Computed values

When P-6m2 WC(11-20) on I4/mmm In(101) is calculated with r2SCAN+rVV10, the work of separation is 2.50 J/m^2, the minimum atom–atom distance between film and substrate is 2.31 angstrom and the contact potential Vc is 0.80 eV. We ran r2SCAN+rVV10 on Fm-3m Cu(100) on P42/nmc HfO2(001) (remark: this method failed a lab check: work of separation) and found that its work of separation is 1.08 J/m^2. When TaN(10-11) [P-6m2] grown on monoclinic YTaO4(010) is calculated with r2SCAN+rVV10 (remark: this method failed a lab check: work of separation), the work of separation is 2.25 J/m^2. We ran HSE06 on a cubic CdS(110)/chalcopyrite CuAlTe2(110) heterostructure, fit 4 (remark: this method missed its lab check) and found that its valence-band offset (CdS minus CuAlTe2) is -1.42 eV and its conduction-band offset (CdS minus CuAlTe2) is -1.42 eV. When TiN(001) on top of Mo-ended cubic perovskite-type SrMoO3(001) is calculated with r2SCAN+rVV10, the interfacial distance is 1.92 angstrom. We ran r2SCAN+rVV10 on monoclinic MoTe2(001) grown on rock-salt ThGe(100) and found that its work of separation is 0.77 J/m^2, its minimum atom–atom distance between film and substrate is 3.13 angstrom and its contact potential Vc is 0.94 eV. We ran r2SCAN on Bi in place of Ge or Si at the interface of Si0.5Ge0.5 on Si(001) (1.69×10¹⁴ per cm²) (remark: the alloy is an ordered stand-in) and found that its energy at the Si site in bulk Si0.5Ge0.5 relative to the main interface site is 0.07 eV and its energy at the Ge site in bulk Si0.5Ge0.5 relative to the main interface site is 0.04 eV. When P6/mmm VB2(10-12) on Pm-3n V3Si(100) is calculated with r2SCAN+rVV10, the work of separation is 4.57 J/m^2, the minimum atom–atom distance between film and substrate is 2.01 angstrom and the contact potential Vc is 1.44 eV.